Computed values

At the r2SCAN+U and HSE06 level, BiCr3(BO3)4 [No. 155] shows an elastic stiffness C11 of 378 GPa, an elastic stiffness C12 of 171 GPa, an elastic stiffness C13 of 119 GPa, an elastic stiffness C33 of 218 GPa, an elastic stiffness C44 of 72.8 GPa and an elastic stiffness C14 of 37.0 GPa.

At the r2SCAN+U level, double perovskite Sr2CoUO6 shows a Sr RMS displacement per axis at 0 K of 0.042 Å, a Co RMS displacement per axis at 0 K of 0.040 Å, a U RMS displacement per axis at 0 K of 0.025 Å and an O RMS displacement per axis at 0 K of 0.061 Å.

In the lab, MgTi2O5 (Cmcm) shows a refractive index of 2.11 (at 589 nm, least principal value). At the r2SCAN level, MgTi2O5 [No. 15] shows a high-frequency relative permittivity of 5.12, a lattice contribution to the permittivity ε_latt of 28.4, a refractive index n of 2.26, a n_max − n_min of 0.213, a sub-gap reflectivity R of 0.150 and an electronic polarizability of 11.6 Å³ per formula unit.

At the r2SCAN+SOC level, PrCuSn [P63/mmc] (remark: The undoped crystal's own electrons and holes change the coefficient by 10 μV/K or more up to 10²¹ per cm³ at 300 K, up to 10²¹ at 600 K and up to 10²¹ at 900 K, and the second set's often at heavier doping and lower temperature too. Those values, of which some even have their sign reversed, hang on the overlap, and on giving electrons and holes the same relaxation time. r2SCAN can close a real gap. In the DFT code and without spin-orbit coupling, HSE06 gives these bands no gap) shows a σ/τ at zero doping and T = 300 K of 130 ×10¹⁸ per Ω m s, a σ/τ at zero doping and T = 600 K of 130 ×10¹⁸ per Ω m s and a σ/τ at zero doping and T = 900 K of 130 ×10¹⁸ per Ω m s.